Calculated properties

DFT (r2SCAN) gives interstitial Mg in amorphous NbN (relaxed from the largest voids, mean over sites) (remark: a learned potential made the glass) an atoms-in-molecules (AIM) charge on Mg at the saddle of the easiest diffusion jump of 1.65 e, a Bader volume of Mg at the transition state of the easiest hop of 5.2 Å3, a Mg magnetic moment at the saddle point of the easiest hop of 0 μB and a first-neighbor distance of Mg at the saddle of the hop with the lowest activation energy of 1.98 Å.

DFT (r2SCAN) predicts that a Zn atom (bonded to 4 O; 2.56 Å from the defect) at an O vacancy holding one H (charge -1; as H on metal; the missing O was bonded to 2 In and 2 Zn; nearest metals In at 1.9 Å, Zn at 2.1 Å, Zn at 2.1 Å, In at 2.2 Å and Zn at 3.5 Å) in a-In-Zn-O (cation ratio In:Zn = 1:2) (remark: not checked against measurements; a learned potential made the glass; it may ionize in a larger cell; metals trap two of the electrons, and in HSE06 such forms are almost never as stable as charge +1; without the cell's charged background, about 0.2 eV higher per unit of positive charge; with the core hole its sign may differ) has an initial-state ΔBE(Zn 1s) vs. the Zn mean in the defect-free film of -0.15 eV and an initial-state ΔBE(Zn 1s) vs. the same atom without the defect of -0.01 eV.

HSE06 on r²SCAN geometries gives an O atom (bonded to 1 In and 2 Ga at 1.83 to 2.09 Å) in a-In-Ga-O (cation ratio In:Ga = 1:1) (defect-free, quenched sample 8) (remark: such values missed their lab check; a learned potential made the glass) an oxygen-17 quadrupolar coupling C_Q of 5.98 MHz.

RPBE//r²SCAN+rVV10 predicts that the reaction O-H* + Sn(NMe2)4 → O-Sn(NMe2)3* + HNMe2 (first ligand exchange) on hydroxylated monoclinic ZrO₂(-111) with 2.3 terminal OH, 2.3 bridging OH and 2.3 H₂O per nm² (1.33 nm² cell) (remark: not checked against measurements) has a ΔE_ads before reaction (negative if bound) of 0.87 eV, a reaction energy ΔE, separated reactants → separated products of 0.68 eV, an E_rxn at the most stable site found (separated products vs. separated reactants) of 0.50 eV, a reaction energy excluding product desorption (separated reactants to adsorbed products) of 0.82 eV and an E_des (product) of -0.14 eV.

r²SCAN ΔSCF on r²SCAN+rVV10 geometries gives a C atom (in C3H8N; bonded to 3 H and C) of reacted Ti(NEtMe)4 (split into C9H24N3Ti (on Si and Ti) and C3H8N (on Ti)) on bare TiSi₂ (001) substrate (C54 phase) (coverage 0.64 per nm²) (remark: not checked against measurements; the thin slab distorts; the surface is metastable, as it has a lower form; other products may be lower) a core-level C 1s binding-energy shift (relative to C bonded to 3 H and C in gaseous Ti(NEtMe)4, after adding the adsorbate-free surface's work function) of -1.34 eV, an initial-state part of the C 1s shift (relative to C bonded to 3 H and C in gaseous Ti(NEtMe)4, after adding the adsorbate-free surface's work function) of 0.47 eV and a final-state (screening) part of the C 1s shift (relative to C bonded to 3 H and C in gaseous Ti(NEtMe)4, after adding the adsorbate-free surface's work function) of -1.81 eV.

PBEsol ΔSCF on r²SCAN+rVV10 geometries predicts that a C atom (in C5H7O2, which has no bond to the surface; bonded to H and 2 C) of reacted acetylacetone (enol) (split into C5H7O2 (with no bond to the surface) and H (on O)) on MgO(111) after surface hydroxylation, with 13.1 OH/nm² in bridging positions (coverage 1.09 per nm²) (remark: other products may be lower) has a C 1s core-level binding energy (CLBE, from the surface's pre-adsorption vacuum level, aligned to one measured peak) of 287.55 eV.

DD-RSH-CAM predicts that lithium replacing zinc (LiZn) in ordered Mg₀.₂₅Zn₀.₇₅Se (P-43m, cubic) (an ordered alloy) has a nearest-neighbour Li–Se distance, charge state +1 of 2.36 Å, an off-center displacement of Li (charge state +1) of 0.53 Å, a nearest-neighbour Li–Se distance, charge state -1 of 2.48 Å and an off-center displacement of Li (charge state -1) of 0.01 Å.

optB88-vdW//rev-vdW-DF2 predicts that the reaction Co(acac)3* → Co(CH3C(O)CHC(CH2)O)(acac)2* + H* on Co/Si-terminated CoSi(100) precovered with 1.9 N(CH3)2 per nm² (1.56 nm² cell, acac: acetylacetonate) (remark: the same calculation in rev-vdW-DF2 missed its lab check on clean surfaces' barriers) has an activation barrier relative to the adsorbed reactant of 0.59 eV and a difference in gas-referenced transition-state energy between the covered and clean surfaces (covered − clean) of 0.73 eV.

RPBE + transition-state theory with a kT/h prefactor gives near-interfacial V_O in Si₀.₇₅Ge₀.₂₅(001)/SiO₂/HfO₂ (Si₀.₇₅Ge₀.₂₅ pseudomorphic to Si) (1.2 Å into the amorphous SiO2 from interface 1, the upper (001) face of Si0.75Ge0.25 against SiO2, total charge 0, reaction: Si-Si + H2O → Si-OH + H-Si) (remark: one path at one site in one model; may include a change elsewhere in the stack; not checked against measurements) a base-10 logarithm of the zero-point-corrected forward rate in s⁻¹ at 125 °C of 0.3, a base-10 logarithm of the zero-point-corrected forward rate in s⁻¹ at 400 °C of 5.7, a decadic logarithm of the ZPVE-corrected rate constant of the reverse reaction in s⁻¹ at 125 °C of -16.1 and a decadic logarithm of the ZPVE-corrected rate constant of the reverse reaction in s⁻¹ at 400 °C of -4.0.

optB88-vdW//rev-vdW-DF2 gives the reaction H2* → 2 H* on Al/Sc-terminated Al3Sc(111) precovered with 8.6 Cl per nm² (1.16 nm² cell) (remark: the same calculation in rev-vdW-DF2 missed its lab check on clean surfaces' barriers; it binds differently on the clean surface) a difference in gas-referenced transition-state energy between the covered and clean surfaces (covered − clean) of 0.35 eV.

DFT (r2SCAN) gives rhodium replacing hafnium (RhHf) in ordered Hf₀.₅Zr₀.₅O₂ (Pc, monoclinic) (net spin 1 μB at charge -2 and 0 μB at charge -3, in a metastable form at charge -2) (remark: the host also self-traps holes; such barriers missed their lab check, and real ones can be far lower) a ΔEb for h⁺ capture (Marcus), initial charge state -3 of 0.65 eV.

rev-vdW-DF2 gives an ordered monolayer of the alcohol C10H5F17O (R-OH → RO* + H*, R = 1H,1H,2H,2H-perfluorodecyl, H* on a surface anion) on unmodified AlN (10-10) surface (remark: this kind of calculation missed its lab check) an energetically most favorable coverage on a per-molecule basis (out of 2.16, 2.59 and 3.24) of 2.16 molecules/nm².

DFT (r2SCAN) predicts that an In atom (bonded to 6 O at 2.09 to 2.35 Å) in a-In-Zn-O (cation ratio In:Zn = 5:1) (defect-free, quenched sample 7) (remark: such values missed their lab check, which had only other elements; a learned potential made the glass) has a C_Q(¹¹⁵In) of -166 MHz and an asymmetry parameter η of the electric field gradient tensor of 0.37.

harmonic transition-state theory on r²SCAN+rVV10//rev-vdW-DF2 gives *CHOH → *HCO + *H over Ir(100) (remark: the same calculation in rev-vdW-DF2 missed its lab check on barriers) a log10 of the forward rate constant in s⁻¹ at 200 °C of 9.3, a log10 of the forward rate constant in s⁻¹ at 300 °C of 10.0, a log10 of the forward rate constant in s⁻¹ at 400 °C of 10.5 and a 300 °C reverse rate constant per site at unit coverages, log10(k/s⁻¹) of 3.4.

r²SCAN+rVV10//rev-vdW-DF2 gives Rh(acac)(CO)₂_ad → Rh(CH₃C(O)CHC(CH₂)O)(CO)₂_ad + H_ad on rhodium (111) bearing 15.9 preadsorbed Zn per nm² (1.57 nm² cell, acac: acetylacetonate) (remark: the same calculation in rev-vdW-DF2 missed its lab check on clean surfaces' barriers; the slab's lower magnetic state isn't used) an activation barrier relative to the adsorbed reactant of 1.24 eV and a transition-state energy relative to the gas-phase reactant of 0.10 eV.

ωB97X-D3(BJ) gives the SiHI₂N(CH₃)₂ + HI → SiI₃N(CH₃)₂ + H₂ protolysis transition state in the gas phase (singlet path) an imaginary frequency magnitude of 707 cm^-1, an internuclear distance R(Si–H) of the additional bond between the two reactant fragments of 1.87 Å, a Si–H Mayer BO (additional inter-reactant bond) of 0.20 and an overall charge on the first reactant's atoms by Hirshfeld (stockholder) partitioning of 0.24 e.

HSE06 ΔSCF on r²SCAN geometries predicts that an In atom (neighbours O at 2.04, 2.09, 2.15 and 2.38 Å; H at 1.80 Å; nearest metal In at 3.29 Å; 1.68 Å from the defect) at an O vacancy holding one H (charge +1; as H on metal; the missing O was bonded to 3 In; nearest metals In at 1.7 Å, In at 2.0 Å, In at 3.3 Å, Zn at 3.5 Å and In at 3.6 Å) in a-In-Zn-O (cation ratio In:Zn = 2:1) (remark: not checked against measurements; a learned potential made the glass; includes a lasting rearrangement of the glass; without the cell's charged background, about 0.2 eV higher per unit of positive charge) has an In 3d core-level binding energy shift relative to the In average in the defect-free film of -0.12 eV.

PBEsol on HSE06 geometries predicts that a copper–nitrogen defect pair (Cuᵢ–N_O) in monoclinic hafnium oxide (P2₁/c, monoclinic) (charge +1, spin 1/2, on the O site with 3 Hf at a mean 2.08 Å, about C1 symmetry, nucleus: N with 1 Cu at 1.90 Å and 3 Hf at 2.09 to 2.14 Å, part of the defect, 1.9 Å from the atom with the most spin) has a ¹⁴N Fermi contact hyperfine constant of 6.40 MHz, a dipolar hyperfine coupling T of ¹⁴N (A∥ = A_iso + 2T) of 7.91 MHz, a quadrupolar coupling constant CQ for nitrogen-14 of 3.12 MHz and a site spin magnetisation (Voronoi-cell integration) of 0.167 electrons.

r²SCAN molecular dynamics predicts that one impact of a neutral 50 eV Ar atom on β-Si₃N₄(0001) with 6.0 F per nm² alongside 6.0 NH per nm² (incident along the normal, on a line that passes 0.15 Å from H 0.7 Å above the top and 0.52 Å from N 0.2 Å below the top, slab at 0 K) (remark: not checked against measurements; one trajectory, not a mean) has a final translational energy E_f of scattered Ar of 4.13 eV, a scattered Ar energy normalized to its incident energy of 8.3 %, a kinetic energy of the H ejected from the front of 5.24 eV, an exit angle of the H ejected from the front (from the normal) of 56 degrees, an outgoing angle of the reflected argon atom with respect to the surface normal of 9 deg and a θ_scat of reflected Ar (measured from the incident direction) of 171 deg.

TASK on r²SCAN geometries gives In-site-doped InSb (F-43m) with 4.5×10²⁰ Be atoms per cm³ (3.12% of that sublattice) (periodic array of neutral dopants, at the undoped r2SCAN+rVV10 lattice, no spin-orbit coupling) (remark: the same calculation in HSE06 missed its lab check) a calculated energy gap change of the dopant-free host with an equal number of holes in a homogeneous neutralizing background of 0.003 eV, a shift of the absorption edge to higher energy in the dopant-free host with the same number of holes in jellium of 0.410 eV, an optical effective mass of the undoped host with the same number of holes in a jellium background of 0.364 m_e and an unscreened plasma frequency ħω_p (undoped host, same hole density, compensating jellium) of 1.31 eV.

HSE06 on r²SCAN geometries predicts that a Ga atom (bonded to 4 O; 3.91 Å from the defect) at interstitial H (charge -1; as a hydroxyl; nearest metals In at 2.4 Å, Ga at 2.5 Å, Ga at 2.7 Å, In at 2.8 Å and In at 2.8 Å) in amorphous In-Ga-Zn oxide (In:Ga:Zn = 1:4:1) (remark: such values missed their lab check; a learned potential made the glass; metals trap two of the electrons, and in HSE06 such forms are almost never as stable as charge +1; includes a lasting rearrangement of the glass) has a ⁷¹Ga C_Q of 22.9 MHz.

TASK on r²SCAN+rVV10 geometries predicts that the Pt(111)/wz-AlN(0001)/Pt(111) heterostructure under short-circuit conditions (8 cation planes thick, fcc Pt strained to fit the film, abrupt single-domain model, with 1 N removed and 1 O added for each outermost cation at its top interface, polarized toward the top interface) (remark: not checked against measurements; an electrode reconstructed; an electrode reconstructed in the reference capacitor) has a Φn(top interface) − Φn(stoichiometric top interface) of -3.19 eV.

ωB97M-V/SMD//B3LYP-D4 predicts that the aqueous cleavage of the Si-C bond of SiF3-CH2SiH3 (a cluster model of SiC or SiCO) by NH2O⁻ (3 further explicit waters, etchant at 1 mol/L, associative path) (remark: this method missed its lab check) has a ΔG(isolated reactants → H-transfer TS4) at 25 °C of 58.4 kJ mol⁻¹, a G_rel of the 4th intermediate (adduct, 25 °C, separated reactants as reference) of -32.3 kJ mol⁻¹, a Gibbs energy of the fifth transition state relative to the separated reactants (Si-C breaks and H transfer, 25 °C) of 43.1 kJ/mol and a ΔGPC relative to isolated reactants (T = 25 °C) of -142.0 kJ mol⁻¹.

transition-state theory on HSE06-D3(BJ)//r²SCAN+rVV10 predicts that the etch step Cl2(g) → Cl (held as an anion, near the surface but with no covalent bond to it) + Cl (on its neighbour Si and a further Ge), with the surface's Si-Ge parted (the first reaction of Cl2 near the Si-Si back bond of (*Ge)(*Si)SiCl2; once the site has reacted with 1 Cl2) on Si₀.₅Ge₀.₅(100)-(2×1), with one Cl on each dimer atom (1.22 nm² cell) (remark: r2SCAN+rVV10 missed its lab check on barriers; a higher saddle may lie on the way; another bond may react more easily; includes the strain of a crowded layer; one random arrangement of the alloy) has a log10 of the reaction rate per free site (s⁻¹) from the gas at 1 Torr and 25 °C of -8.8, a log10 of the reaction rate per free site (s⁻¹) from the gas at 1 Torr and 250 °C of -4.0, a log10 of the reaction rate per free site (s⁻¹) from the gas at 1 Torr and 600 °C of -1.2, a common logarithm of the elementary-step rate constant in s⁻¹ at 25 °C, referenced to the adsorbed state of -2.5 and a common logarithm of the elementary-step rate constant in s⁻¹ at 250 °C, referenced to the adsorbed state of 3.6.

DFT-PBEsol predicts that TiO₂ (α-PbO₂ prototype, 16 f.u.) with 1 Gd-for-Ti and 1 Ta-for-Ti substitutions (lowest arrangement found, stress-free) (remark: the same calculation in r2SCAN+rVV10 missed its lab check; the rutile cell can't hold a distortion that may lower it; the α-PbO2-type cell is partly reconstructed; these methods wrongly put other TiO2 phases below rutile; the α-PbO2-type cell's phonons weren't tested) has a total energy with respect to the rutile phase of -49.0 meV per formula unit.

r²SCAN ΔSCF predicts that an O atom (neighbours Zn at 1.88 Å (which has 4 O), In at 2.03 Å (5 O), In at 2.16 Å (5 O); 3.18 Å from the defect) at an O vacancy with one H 3.4 Å away (charge -1; as H on metal; the missing O was bonded to 3 In and 1 Zn; the metals nearest to the vacant site are Zn at 1.6 Å, In at 1.9 Å, In at 1.9 Å, In at 2.8 Å and In at 3.4 Å) in a-In-Zn-O (cation ratio In:Zn = 1:1) (remark: not checked against measurements; a learned potential made the glass; it may ionize in a larger cell; metals trap two of the electrons, and in HSE06 such forms are almost never as stable as charge +1; without the cell's charged background, about 0.2 eV higher per unit of positive charge) has an O 1s core-level binding energy shift relative to the O average in the defect-free film of -0.41 eV.

r²SCAN+rVV10//rev-vdW-DF2 gives the reaction 4 Al(C2H5)3(g) + TiCl4(g) → Ti(s) + 4 Al(C2H5)2Cl(g) + 4 C2H4(g) + 2 H2(g) (remark: this method missed its lab check, putting depositions too far uphill) a reaction free energy at 200 °C with each gas at 1 bar of 0.34 eV, a reaction free energy at 300 °C with each gas at 1 bar of -0.32 eV and a reaction free energy at 400 °C with each gas at 1 bar of -0.98 eV.

RPBE on PBEsol geometries gives Si substituting for W at a ⟨100⟩ edge dislocation in tungsten (Im-3m, cubic) (Burgers vector ⟨100⟩, line along ⟨011⟩, glide plane (011), one defect per 8.9 Å of line) (remark: the same calculation in r2SCAN missed its lab check) a defect–dislocation binding energy, positive for attraction of 2.32 eV.

r²SCAN+rVV10 gives SrTiO₃ (perovskite) ((110) film at -1% biaxial strain, space group Imm2, pseudocubic axes a ≤ b) (remark: this method missed its lab check; functionals disagree on whether it's polar; the cell is polar, so this may be a frozen ferroelectric's response; r2SCAN+rVV10 missed a lab check of how strain shifts anatase's soft mode; omits the quantum motion that keeps real SrTiO3 non-polar) a fraction of the a-axis ionic permittivity due to the soft mode of 0.22 and a relative contribution of the soft mode to the lattice dielectric constant along b of 0.22.

DD-RSH-CAM predicts that rhodium replacing aluminum (RhAl) in ordered Ga₀.₈₇₅Al₀.₁₂₅As (F-43m, cubic) (an ordered alloy) has a nearest-neighbour Rh–As distance, charge state -2 of 2.41 Å and an off-center displacement of Rh (charge state -2) of 0.15 Å.

TASK on r²SCAN geometries predicts that In₂O₃ in the Ia-3 structure with 3.12% substitution of In by Mn (9.5×10²⁰ cm⁻³) (periodic array of neutral dopants, site beside 6 O, at the undoped r2SCAN lattice, site symmetry 2, no spin-orbit coupling) (remark: not checked against measurements; another form is close in energy, and other methods may prefer it) has a ΔE on doping, lowest split VBM level (majority spin) of -0.045 eV, a spectral weight of the lowest level of the split valence band edge (majority spin) of 12 %, a ΔE_VBM (doped − undoped, 2nd-lowest sublevel, maj. spin) of 0.010 eV, a spectral weight of the 2nd-lowest sublevel of the split VB edge for majority spin of 62 %, a ΔE of the third-lowest VBM-derived level on doping, majority spin of 0.175 eV and a majority-spin spectral weight of the third-lowest level of the split top of the valence band of 18 %.

r²SCAN+rVV10 predicts that single Ga atom on freestanding 1H-WSe₂ monolayer with two adjacent Se column vacancies (four Se atoms missing) (where it lands) has a Ga Bader charge of 0.36 e, a Ga magnetic moment (Hirshfeld) of 0.01 μB, a spin moment of the whole cell (N↑ − N↓) of 1 μB and a nearest-neighbor Ga–W distance of 3.00 Å.